First-principles data

Ca₄FeNi₂C₅ (C2/m) was studied in hybrid DFT (HSE06), where its theoretical band gap equals 0.00 eV.
Within DFT (r2SCAN), La₂RhAg₂ (C2/m) is found to have an electrons per atom (filled shells, La 5d) of 2.2, a band centre from the Fermi level (filled shells, La 5d) of -2.01 eV, an electrons per atom (filled shells, La 4f) of 0.2, a band centre from the Fermi level (filled shells, La 4f) of -1.94 eV, an electrons per atom (filled shells, Rh 4d) of 8.4 and a band centre from the Fermi level (filled shells, Rh 4d) of -2.16 eV.
Within DFT (r2SCAN), Sr₂Pd₉Sn₄ (P-3m1) is found to have a colour CIELAB (L*) of 78, a colour CIELAB (a*) of 4, a colour CIELAB (b*) of 10 and a colour CIELAB (C*) of 11.
Pd8Se2S (C2/m) was studied in DFT (r2SCAN), where its electrons per atom (filled shells, Pd 4d) equals 9.3, its band centre from the Fermi level (filled shells, Pd 4d) equals -2.74 eV, its electrons per atom (filled shells, Se 4p) equals 4.2, its band centre from the Fermi level (filled shells, Se 4p) equals -5.54 eV, its electrons per atom (filled shells, S 3p) equals 4.3 and its band centre from the Fermi level (filled shells, S 3p) equals -5.83 eV.
Within DFT (r2SCAN), Gd₃ScO (Pm-3m) is found to have a log moment slope with log volume of 0.18 and a hydrostatic bulk modulus of 63.7 GPa.
Within DFT (r2SCAN), Zr3Ni (Cmcm) is found to have a reflectance (450 nm) of 56 %, a reflectance (550 nm) of 60 %, a reflectance (633 nm) of 59 % and a reflectance (650 nm) of 60 %.
Within DFT (r2SCAN), Ag₃Zn₄ (P6₃/m) is found to have a nearest neighbours (Ag–Zn) of 2.71 Å.
Na₃Bi₂UTe₆ (C2/m) was studied in r2SCAN+rVV10, where its volume equals 32.6 Å³/atom.
Within DFT (r2SCAN), YSc₅Al₄ (P4/mmm) is found to have a colour CIELAB (L*) of 81, a colour CIELAB (a*) of -1, a colour CIELAB (b*) of 2 and a colour CIELAB (C*) of 2.
Within r2SCAN shifted to the HSE06 gap, Sr₃IO₇ (Cm) is found to have a refractive index at long wavelengths of 1.80, an electronic permittivity of 3.24, a refractive index at 589 nm of 1.85, a birefringence at long wavelengths of 0.055, a birefringence at 589 nm of 0.086 and a Abbe number of 19.
Au₇Zn₂ (P-3m1) was studied in DFT (r2SCAN), where its formation energy equals -0.09 eV/atom.
Within DFT (r2SCAN), AgSbOS (P2₁) is found to have an electron mass (at 24° from the normal to the bc plane) of 0.42 m_e, an electron mass (along b) of 0.44 m_e and an electron mass (at 2° from [10−1]) of 0.79 m_e.